DFT results

Compound; Symmetry; Method; Result
CsI4Na3; Cmmm; r2SCAN+rVV10 shifted to the HSE06 gap; "real part of the refractive index for E ∥ a at 589 nm 1.86; refractive index along the b axis at 589 nm 1.86; refractive index along the c axis at 589 nm 1.85"
AgCrS4Ti; I212121; r²SCAN; "electron DOS mass mde 0.53 m0; effective density of states in the conduction band at 300 K 9.7e+18 cm^-3; energy separation to the next conduction band of the same spin 0.07 eV; hole effective mass mp* 0.43 m0; hole density-of-states effective mass 0.54 m0; effective density of states in the valence band at 300 K 9.9e+18 cm^-3"
Sr4NiFe3O12; Im-3m; r2SCAN+U; "colour parameter L* 57; a* coordinate in CIELAB color space -1; CIELAB b* -22; chroma in the CIE L*a*b* colour space 22"
KThO(AsO4); C2/c; HSE; "calculated Eg^dir 4.56 eV; calculated band gap in the presence of spin-orbit coupling 4.43 eV; calculated minimum vertical band gap in the presence of SOC 4.43 eV"
CsF6HgSc; P312; r²SCAN; "distance between the nearest scandium and fluorine atoms 2.03 angstrom; distance between the nearest mercury and fluorine atoms 2.31 angstrom; distance between the nearest cesium and fluorine atoms 3.03 angstrom"
CIrLa2Pd; P4/mmm; r²SCAN; "distance between the nearest iridium and carbon atoms 1.92 angstrom; distance between the nearest lanthanum and carbon atoms 2.67 angstrom; distance between the nearest lanthanum and palladium atoms 3.29 angstrom"
InNbTa2; P4/mmm; r²SCAN; ⟨ε2^inter⟩ (800–2500 nm) 39
Ta6W5Ir; Immm; r²SCAN; "Ta 5d contribution to N(EF) in states per eV per Ta atom 0.26; W 5d contribution to N(EF) in states per eV per W atom 0.46; Ir 5d contribution to N(EF) in states per eV per Ir atom 0.25"
CoCu3F8; P1; r2SCAN+U; "volume scaling exponent of the magnetic moment -0.04; bulk modulus 27.3 GPa"
CdMnO7V2; C2; r2SCAN+U; "energy above the convex hull 1 meV atom⁻¹; ρ_calc 4.30 g/cm³"
NiRu3P2; Pmc21; HSE; calculated bandgap energy 0.00 eV
BrO3RbU; P21/m; r²SCAN; "energy above the convex hull 0.0 meV atom⁻¹; cohesive energy per atom 5.52 eV/atom; ρ_calc 5.55 g/cm³; formation energy per atom including spin-orbit coupling -2.862 eV/atom"